Simulation summary

| Formula | Symmetry | Case | Theory | Result |
|---|---|---|---|---|
| ZnBaP | - | (010)-oriented slab, ~12 Å thick, indexed on the ordered crystal's axes, outermost Zn replaced by Hg | DFT-HSE06 | calculated lowest direct bandgap 0.694 eV |
| orthorhombic Cu2LiCsBr4 | I222, no. 23 | - | BLYP | cell volume per atom 34.4 A^3/atom |
| monoclinic Ta2Sr3Ba3N6 | Pm, no. 6 | - | DFT-HSE06 | calculated band gap 1.58 eV |
| monoclinic MoTi8Si3C3 | Cm, no. 8 | middle one of the dopant pairs | optPBE-vdW | electronic density of states near the Fermi level (within about 0.4 eV) 0.566 states/eV per atom |